DFT results

crystal, method, remark, (0/−1) CTL above the VBM [eV], (0/−1) CTL below the CBM [eV], (0/-1) transition level referenced to vacuum [eV]
Bi-for-S substitution in a freestanding 1T-phase HfS2 monolayer, r2SCAN+rVV10, such values missed their lab check, 1.39, 0.23, -5.32